compound & case & theory & remark & transition level below conduction band (0/-1) [eV] & transition level above valence band (0/-1) [eV] \\
\hline
N on O's site in amorphous InGaZnO4 (cooled at 270 K/ps) & at an O site originally bonded to Ga at 1.88 Å, In at 2.08 Å, Zn at 2.28 Å, In at 2.36 Å & HSE & a learned potential made the glass; not checked against measurements, and a related check on crystals missed; a single hole may be bound too weakly; one site in one model & 1.14 & 1.46 \\